First-principles data

compound & method & remark & result & experiment \\
\hline
Zr(0001)/LiF(110) interface & r²SCAN+rVV10 with HSE06 band edges & - & Schottky barrier to the conduction band 4.50 eV & - \\
Rb$_{2}$P$_{3}$(011) covered by Pd$_{13}$Te$_{3}$(100) & r²SCAN+rVV10 with HSE06 band edges & this method failed a lab check: a barrier's change between two metals on one substrate & Schottky barrier to the conduction band 0.767 eV; Schottky barrier to the valence band 0.589 eV & - \\
Fm-3m ScSe(100) on Fm-3m NiO(100) & r²SCAN+rVV10 with HSE06 band edges & this method failed a lab check: a barrier's change between two metals on one substrate & Schottky barrier to the conduction band 2.43 eV; Schottky barrier to the valence band 2.20 eV & - \\
SrSnO$_{3}$(010) covered by Ag(100) & r²SCAN+rVV10 with HSE06 band edges & this method failed a lab check: a barrier's change between two metals on one substrate & Schottky barrier to the conduction band 0.846 eV; Schottky barrier to the valence band 2.73 eV & - \\
KCl(100) covered by δ-NbN(100) & r²SCAN+rVV10 with HSE06 band edges & this method failed a lab check: a barrier's change between two metals on one substrate & Schottky barrier to the conduction band 1.24 eV; Schottky barrier to the valence band 5.36 eV & - \\
AlN(11$\bar{2}$0) covered by YZn(110) & r²SCAN+rVV10 with HSE06 band edges & this method failed a lab check: a barrier's change between two metals on one substrate & Schottky barrier to the conduction band 2.74 eV; Schottky barrier to the valence band 2.90 eV & - \\
amorphous Y0.9Zr0.1O0.94N0.4 on 4H-SiC & r²SCAN with hybrid band edges & a learned potential made the glass; this method failed a lab check: barrier for electrons & electron tunneling barrier -0.0600 eV & - \\
Zn$_{2}$SnO$_{4}$(011) [spinel (111)] covered by CoB(001), coincidence cell 2 & r²SCAN+rVV10 with HSE06 band edges & this method failed a lab check: a barrier's change between two metals on one substrate & Schottky barrier to the conduction band 0.259 eV; Schottky barrier to the valence band 2.56 eV & - \\
Ti/Si(111) stack & r²SCAN with HSE06 band edges & - & Schottky barrier to the conduction band 0.274 eV; Schottky barrier to the valence band 0.845 eV & Ti on Si: Schottky barrier for electrons 0.5 eV (300 K, n-type, approximate), Schottky barrier for holes 0.61 eV (p+ Si contact) \\
LaOCl(001) covered by hexagonal C(0001) & r²SCAN+rVV10 with HSE06 band edges & this method failed a lab check: a barrier's change between two metals on one substrate & Schottky barrier to the conduction band 1.86 eV; Schottky barrier to the valence band 3.75 eV & - \\
P21/c MoO2(10-1) on Pnma SnSe(100), fit 2 & r²SCAN+rVV10 with HSE06 band edges & this method failed a lab check: a barrier's change between two metals on one substrate & Schottky barrier to the conduction band 0.996 eV; Schottky barrier to the valence band -0.0135 eV & - \\
Rh$_{2}$Si/Si(110) stack & r²SCAN with HSE06 band edges & - & Schottky barrier to the conduction band 0.566 eV; Schottky barrier to the valence band 0.553 eV & - \\
P21/m Ta2Se3(10-1) on Fm-3m MgS(100) & r²SCAN+rVV10 with HSE06 band edges & this method failed a lab check: a barrier's change between two metals on one substrate & Schottky barrier to the conduction band 2.43 eV; Schottky barrier to the valence band 1.41 eV & - \\
KBr(100) covered by LaBi(100) & r²SCAN+rVV10 with HSE06 band edges & this method failed a lab check: a barrier's change between two metals on one substrate & Schottky barrier to the conduction band 1.10 eV; Schottky barrier to the valence band 4.41 eV & - \\
Cmcm SrSn(001) on Fm-3m NaF(100), fit 2 & r²SCAN+rVV10 with HSE06 band edges & this method failed a lab check: a barrier's change between two metals on one substrate & Schottky barrier to the conduction band 2.55 eV; Schottky barrier to the valence band 6.28 eV & - \\
TiN/InGaP$_{2}$(001) stack & r²SCAN with HSE06 band edges & this method failed a lab check: a barrier's change between two contacts on one III–V crystal; this method failed a lab check: a barrier's change between two nitrides or other such compounds on Si or Ge & Schottky barrier to the conduction band 1.06 eV; Schottky barrier to the valence band 0.677 eV & - \\